Calculated properties

- Pd (Fm-3m), F trapped at a vacancy, vacancies in equilibrium, under 1 bar each of HF and H2, if no compound forms: RPBE on rescaled r2SCAN geometries (remark: not checked against measurements; run without spin, though r2SCAN would give the crystal moments) common logarithm of the equilibrium F-to-host atom ratio in solid solution at 100 °C -40.2, common logarithm of the equilibrium F-to-host atom ratio in solid solution at 400 °C -23.2, common logarithm of the equilibrium F-to-host atom ratio in solid solution at 800 °C -15.3
- single aluminum adatom supported on monolayer HfSe2 in the 1T phase: PBEsol (remark: the same calculation in r2SCAN+rVV10 missed its lab check on barriers) adatom migration barrier for hopping in the most favourable direction 0.236 eV
- (2×1) Si(100) with one hydrogen atom chemisorbed on each atom of the surface dimers, etch step (*Si)2(*SiH)Si• + CF3I(g) → (*Si)2(*SiH)SiI + CF3(g) (the dangling bond taking I from CF3I), cell area 1.18 nm²: HSE06-D3(BJ)//r2SCAN+rVV10 (remark: its k-points omit Γ, so the gap may be too wide) calculated band gap of the thin slab before the reaction step, including surface states 1.47 eV, vacuum-aligned HOMO level of the starting slab -5.29 eV, pre-reaction lowest unoccupied energy level of the slab with respect to vacuum -3.82 eV, calculated band gap E_g of the thin slab after reaction (surface states included, any gas-phase product removed) 2.11 eV, vacuum-aligned highest occupied level of the product slab, free of gaseous products -5.70 eV, slab LUMO energy vs. vacuum after reaction, with any gas-phase product removed -3.59 eV
- zinc blende InP, complex of a Be dopant on an In site and a Mg dopant on an In site, charge 0, Cs symmetry, local vibrational mode: the 9th highest of 11 found about its light atoms, mostly of atoms other than the defect's Be and Mg, in a phonon gap: r2SCAN (remark: the defect has a further local mode, which wasn't calculated; further local modes may be missing) kinetic energy distribution (KED) fraction for one phosphorus atom 2.24 Å from the defect's beryllium 0.28, kinetic energy distribution (KED) fraction for one phosphorus atom 2.21 Å from the defect's beryllium 0.27, mode kinetic energy fraction on the defect Be 0.06, fraction of the mode's kinetic energy on a P atom 2.19 Å from the defect's Be atom (larger fraction of 2 such atoms) 0.04, lesser of the fractional contributions to the mode kinetic energy from the 2 P neighbours 2.19 Å away from the Be of the defect 0.03
- the reaction [CH3][N]1[SiH]2[N]([CH3])[C]12[CH3]* → cyclo[C(CH3)(NCH3)N(CH3)SiH]* on Co(0001): rev-vdW-DF2 (remark: this method missed its lab check; the path may rise further; it probably has a faster way to split; only an estimate, as no saddle converged; further bonds break past the saddle) activation energy from the adsorbed reactant 1.05 eV, apparent activation energy relative to the gas-phase reactant -2.37 eV
- HCO* → CH* + O* on the Si/Ti-terminated C54-TiSi2(131) surface (lattice parameters a < b < c): r2SCAN+rVV10//rev-vdW-DF2 (remark: not checked against measurements) surface reaction energy ΔE, each adsorbate in its own cell -1.76 eV
- wurtzite CdS (P63mc) with Al on 1.39% of the Cd sites (2.8×10²⁰ cm⁻³), periodic array of neutral dopants, at the undoped r2SCAN+rVV10 lattice, no spin-orbit coupling: LAK on r2SCAN geometries (remark: not checked against measurements) shift caused by doping in the lowest of the levels split from the top of the valence band -0.262 eV, lowest-sublevel spectral weight of the split valence band edge E_v 10 %, ΔE on doping of the 2nd-lowest split VBM level 0.001 eV, weight of the second-lowest split VBM level in the spectral function 87 %
- orthorhombic TiSi (Pnma), In dopant on a Si site: r2SCAN (remark: not checked against measurements) dissolution energy of In with elemental bulk In and Si as reference states 2.28 eV
- amorphous In-Ga-Zn oxide (In:Ga:Zn = 3:2:1), O atom (bonded to 1 In and 2 Ga; 2.27 Å from the defect) at interstitial H (charge +1; as a hydroxyl; nearest metals Ga at 2.4 Å, Zn at 2.5 Å, Ga at 2.8 Å, Zn at 2.9 Å and Ga at 3.1 Å): r2SCAN (remark: not checked against measurements; a learned potential made the glass; without the cell's charged background, about 0.2 eV higher per unit of positive charge; with the core hole its sign may differ) initial-state O 1s binding energy relative to the average for oxygen in the defect-free film 0.70 eV, O 1s BE shift (initial state only, same atom, defective minus pristine) 0.20 eV
- Ta(110) with 0.8 F per nm² on its terrace, etch step *TaF3 + *F → TaF4(g) (the Ta is an adatom, and takes F from the terrace), 1.23 nm² cell: r2SCAN+rVV10 (remark: its electronic state is in doubt; the open-shell product is less sure) ZPE(separated products) − ZPE(reactants) -0.03 eV
- Be and Ge co-doped wurtzite AlN (25% and 25% of cation sites, respectively), fully relaxed, one Al24Be12Ge12N48 SQS, uniform switching through the layered hexagonal (P6_3/mmc) structure: r2SCAN+rVV10 (remark: not checked against measurements) ΔE_sw (switching barrier) 376.2 meV per formula unit, energy of the switched state relative to the initial state, with the dopant sites unchanged 6.5 meV per formula unit, switched charge density along c divided by two (P_s) 143.9 μC/cm²
- theta-Al2O3 (C2/m), N on O's site next to a vacancy of Al, charge -1, spin 1/2, on the Al site with 4 O at a mean 1.77 Å and the O site with 3 Al at a mean 1.79 Å, about C1 symmetry, nucleus: O with 3 Al at 1.76 to 1.89 Å, 3.12 Å from the atom with the most spin: r2SCAN on HSE06 geometries (remark: this charge is never the stable one; in a test radical the isotropic part was over 25% off the all-electron value) ¹⁷O isotropic hyperfine coupling constant -5.17 MHz, axial component of the ¹⁷O hyperfine tensor, (A∥ − A_iso)/2 -2.91 MHz